Computed values

The ligand transfer F* + AlCl(CH3)2 → CH3* + AlFCl(CH3), which hands CH3 to a top Sc atom (originally bonded to 5 F; already with 2 CH3 in place of as many F) on ScF3(100) (5-fold-coordinated site) (1.62 nm² slab cell) was studied in r2SCAN+rVV10, where its C-Sc separation at the saddle point (bond formed in the reaction) equals 2.26 angstrom, its Al-F separation at the saddle point (bond formed in the reaction) equals 1.79 angstrom, its aluminum-carbon distance in the transition-state geometry, for the bond that breaks equals 2.95 angstrom, its F-Sc distance at the transition state, a bond that the reaction breaks, shorter of two equals 2.10 angstrom, its r‡(F-Sc), longer of two cleaved bonds equals 3.06 angstrom and its lower bound on ν‡, the imaginary frequency at the saddle point equals 56 1/cm.